First-principles data

1. α-quartz germanium(IV) oxide, vacancy–hydrogen complex (V_Ge–H_i), charge -1, C1 symmetry, local vibrational mode: the 3rd highest of 5, mostly of atoms other than the defect's H and O, in a phonon gap: r2SCAN (remark: its lab check passed, but had no case like this) harm. freq. 792 1/cm, ω_harm (72-site cell, 1 k-point) 792 1/cm, ¹⁸O-labelled mode wavenumber in the harmonic approximation (label replacing one ¹⁶O at 1.02 Å from the H of the defect) 758 1/cm
2. β-Si3N4(10-10) with 4.5 NH2 and 4.5 NH per nm², band of the C-H stretch of CH3 bonded to N (the lower in wavenumber of 2 such; 3 modes per cell) at the reacting site after the step N-H* + Hf(NMe2)4 → N-Hf(NMe2)3* + HNMe2, 1.3 nm² cell: rev-vdW-DF2 (remark: such values missed their lab check in r2SCAN+rVV10; the product may have lower forms) intensity-weighted mean harmonic frequency 2808 1/cm
3. gallium mononitride, germanium–magnesium complex (Ge_Ga–Mg_Ga), charge 0, C1 symmetry, local vibrational mode: the 3rd highest of 4, in a phonon gap: PBEsol at r2SCAN's lattice (remark: its lab check passed, but had no case like this) harm. freq. 358 1/cm
4. zinc-blende GaP (F-43m), Mg on Ga's site next to O on P's site, charge 0, C3v symmetry, local vibrational mode: the highest of 2, shared by the defect's Mg and O: r2SCAN (remark: the cell may be too small; may lie within the host's longitudinal optical band) harm. freq. 409 1/cm, ω_harm (64-site cell, 1 k-point) 410 1/cm, harmonic frequency with ²⁶Mg replacing ²⁴Mg at the defect's Mg site 407 1/cm
5. clean W(110) surface, band of the symmetric C-H stretch of CH3 bonded to Si (one mode per cell) at the reacting site after the step SiMe3(NMe2) → SiMe3* + NMe2*, simulation cell of 1.1 nm²: rev-vdW-DF2 (remark: such values missed their lab check in r2SCAN+rVV10; the product may have lower forms) harm. freq. 2908 1/cm
6. (101)-oriented alpha-cristobalite SiO2 with 4.9 Q3 Si-OH surface sites per nm², band of the scissor of CH2 bonded to C and O (one mode per cell) at the reacting site after the step O-H* + SiMe3(OEt) → O-SiMe2(OEt)* + CH4, simulation cell of 1.6 nm²: PBEsol (remark: such values missed their lab check in r2SCAN+rVV10; the product may have lower forms) harm. freq. 1439 1/cm
7. 4H-carborundum (P63mc), gallium–carbon complex (Ga_Si–C_i), 4H polytype, charge 0, Cs symmetry, local vibrational mode: the only one, mainly a stretch of C-C: r2SCAN harm. freq. 1809 1/cm, harmonic frequency with ¹³C substituted for ¹²C at the defect C atom 1774 1/cm, wavenumber ν̃ in the harmonic approximation (C-13 replacing one C-12 atom 1.28 Å away from the defect's C) 1774 1/cm
8. germanium, bismuth–silicon complex (Bi_Ge–Si_Ge), at the measured lattice, charge +1, C3v symmetry, local vibrational mode: the highest of 2, 2-fold degenerate: RPBE ω_harm (64-site cell, 1 k-point) 401 1/cm
9. hexagonal lanthanum sesquioxide, aluminum–germanium complex (Al_La–Ge_La), charge -3, at a 4-fold site of O, C1 symmetry, local vibrational mode: the highest of 4, mainly a stretch of O-Al: r2SCAN (remark: its lab check passed, but had no case like this) harm. freq. 743 1/cm, ¹⁸O-labelled mode wavenumber in the harmonic approximation (label replacing one ¹⁶O at 1.75 Å from the Al of the defect) 721 1/cm
10. pristine Cu2O(111), band of the Cu-O stretch of O bonded to three Cu and Hf (mixed with the antisymmetric Hf-O stretch of O bonded to three Cu and Hf; the lower in wavenumber of 2 such; one mode per cell) at the reacting site after the step HfCl4 → HfCl3* + Cl*, simulation cell of 1.2 nm²: r2SCAN+rVV10 (remark: such values missed their lab check in r2SCAN+rVV10; another termination may be more stable; the product may have lower forms) harm. freq. 656 1/cm
11. clean Mo(110) surface, band of the Ti-Cl stretch of Cl bonded to Mo and Ti (one mode per cell) at the reacting site after the step TiCl3* → TiCl2* + Cl* (earlier: TiCl4 dissociates at its bond to Cl), simulation cell of 1.1 nm²: r2SCAN+rVV10 (remark: such values missed their lab check in r2SCAN+rVV10; the product may have lower forms) harm. freq. 364 1/cm
12. clean Au(111) surface, band of the rock of CH3 bonded to N (mixed with the antisymmetric N-C stretch of CH3 bonded to N; the 4th highest in wavenumber of 4 such; one mode per cell) at the reacting site after the step SiMe3(NMe2) → SiMe3* + NMe2*, simulation cell of 1.2 nm²: r2SCAN+rVV10 (remark: such values missed their lab check in r2SCAN+rVV10; the real surface's full reconstruction is left out; the product may have lower forms) harm. freq. 1028 1/cm, harmonic freq. (deuterated, H → D) 806 1/cm